Calculated properties

Ba1 Cr1 O6 Te1 (C2), calculated at 600 K; r2SCAN; median MFP of heat-carrying phonons: 7.1 nm; v_median of heat-carrying phonons: 2.7 km s⁻¹; τ_median of heat-conducting phonons: 2.8 ps
Cs1 Ge1 S3 Sc1 (P2₁/m), calculated at 600 K; r²SCAN+rVV10; median MFP of heat-carrying phonons: 4.9 nm; v_median of heat-carrying phonons: 2.0 km s⁻¹; τ_median of heat-conducting phonons: 3.3 ps
Cr1 Cu1 O6 Sb1 (P4₂nm), calculated at 300 K; r²SCAN+U; median MFP of heat-carrying phonons: 47 nm; v_median of heat-carrying phonons: 3.8 km s⁻¹; τ_median of heat-conducting phonons: 10 ps
Mg2 Nb1 O6 Sc1 (R3), calculated at 300 K; r2SCAN; median MFP of heat-carrying phonons: 50 nm; v_median of heat-carrying phonons: 4.3 km s⁻¹; τ_median of heat-conducting phonons: 9.3 ps
F1 Ho1 O3 Se1 (P2₁/c), calculated at 600 K; r2SCAN; median MFP of heat-carrying phonons: 11 nm; v_median of heat-carrying phonons: 2.3 km s⁻¹; τ_median of heat-conducting phonons: 3.8 ps
B₆O (hexaboron monoxide) (Cmcm), calculated at 600 K; r2SCAN; median MFP of heat-carrying phonons: 130 nm; v_median of heat-carrying phonons: 8.1 km s⁻¹; τ_median of heat-conducting phonons: 14 ps
Ca2 Cl1 O4 V1 (Pbcm), calculated at 300 K; r2SCAN; median MFP of heat-carrying phonons: 6.1 nm; v_median of heat-carrying phonons: 2.5 km s⁻¹; τ_median of heat-conducting phonons: 2.5 ps
O10 Sc2 Se2 Te1 (P2₁/c), calculated at 300 K; r2SCAN; median MFP of heat-carrying phonons: 6.9 nm; v_median of heat-carrying phonons: 2.0 km s⁻¹; τ_median of heat-conducting phonons: 3.3 ps
Sr2ZnBiSb (Cmc21), at 300 K; r²SCAN+rVV10; median MFP of heat-carrying phonons: 17 nm; v_median of heat-carrying phonons: 1.5 km s⁻¹; τ_median of heat-conducting phonons: 10 ps
Ni7 Pt1 Si8 (P1̄), calculated at 300 K; r2SCAN; median MFP of heat-carrying phonons: 59 nm; v_median of heat-carrying phonons: 3.6 km s⁻¹; τ_median of heat-conducting phonons: 15 ps
Ba4 In2 Se5 Te2 (P4/mbm), calculated at 300 K; r²SCAN+rVV10; median MFP of heat-carrying phonons: 20 nm; v_median of heat-carrying phonons: 1.7 km s⁻¹; τ_median of heat-conducting phonons: 12 ps
tetragonal niobium oxide phosphate, calculated at 300 K; r2SCAN; median MFP of heat-carrying phonons: 26 nm; v_median of heat-carrying phonons: 3.5 km s⁻¹; τ_median of heat-conducting phonons: 7.3 ps